First-principles data

amorphous SiO2 of ordinary density, built by bond switching, one triplet O2 molecule, at one cell's bottleneck, in a ring of 9 Si and 9 O atoms, centred 1.98 Å from the nearest atom of the undisturbed glass, closest contact O to O 2.49 Å | rev-vdW-DF2 on r²SCAN+rVV10 geometries (remark: the same calculation in r2SCAN+rVV10 missed its lab check on average over such films; the glass is a bond-switching model; the search can miss sites where the gas takes an electron or reacts) | barrier to permeation (highest point of the easiest path through the glass, relative to the free gas): 0.82 eV | barrier to diffusion (highest point of the easiest path through the glass, relative to the lowest site): 1.06 eV
hydrogenated amorphous silicon carbonitride (SiCN:H) with 39% H (modelled as Si36N22C28H54), one CH4 molecule, at one cell's bottleneck, in a ring of 12 Si, 5 C and 7 N atoms, centred 1.4 Å from the nearest atom of the undisturbed glass, closest contact H to H 1.85 Å | PBE0-D3(BJ) on r²SCAN+rVV10 geometries (remark: not checked against measurements; the glass is a bond-switching model) | barrier to permeation (highest point of the easiest path through the glass, relative to the free gas): 1.65 eV | barrier to diffusion (highest point of the easiest path through the glass, relative to the lowest site): 2.04 eV